First-principles data

PBEsol with the coupling to phonons run on ThCr2Si2-type BaRh2As2 (I4/mmm) finished: electronic specific heat coefficient γ = 10.74 mJ/(mol K²)
PBEsol with the coupling to phonons run on Ni2P2Sc (I4/mmm) finished: electronic specific heat coefficient γ = 4.11 mJ/(mol K²)
PBEsol with the coupling to phonons run on I2La2Te (R-3m) finished: electronic specific heat coefficient γ = 9.05 mJ/(mol K²)
PBEsol with the coupling to phonons run on S2SnTl (P-3m1) finished: electronic specific heat coefficient γ = 7.75 mJ/(mol K²)